We ran r2SCAN on Ar migration by the interstitial mechanism in Ru (space group P63/mmc) (remark: not checked against measurements; the small cell strains the interstitial, raising its energy; the small cell strains the saddle, raising its energy) and found that its 3D migration energy barrier E_m without zero-point correction is 1.02 eV and its activation barrier for 3D migration including zero-point vibrational energy is 1.00 eV.

We ran r2SCAN+rVV10 on a T-phase (P4mm) BaTiO3 (001) layer between two grounded Pt (001) contacts (17 cation planes thick, ending in TiO2, fcc Pt strained to fit the film, abrupt single-domain model, with Al in place of all the outermost cations at its top interface, polarized toward the top interface) (remark: not checked against measurements; carriers spilled into the film in r2SCAN+rVV10, so barriers and fields reflect a pinned band edge, not the interface) and found that its out-of-plane zero-field polarization of the structure at the film center is 27.8 μC/cm² and its mid-film electric displacement is 26.9 μC/cm².

When a platinum substitutional on silicon (Pt_Si) in 3C-carborundum (charge +1, 1 unpaired electron, no free-carrier scattering, 1e20 defects/cm³) is calculated with r2SCAN + T-matrix and Boltzmann transport (remark: this method missed its lab check on dopants that give free carriers; the defect's scattering is probably a little low; leaves out scattering by the defect's spin or reorientation; rough, as its electronic state depends on the k-points; sensitive to a small gap between the defect's levels), the k_L (T = 200 K) is 90.8 W/m·K, the k_L (T = 400 K) is 81.6 W/m·K and the k_L (T = 600 K) is 67.0 W/m·K.

When rock-salt MgO with 4 Cd for Mg in 16 formula units (one quasi-random cell, stress-free, space group P1) is calculated with r2SCAN+rVV10 (remark: not checked against measurements), the calculated bandgap energy is 2.6 eV.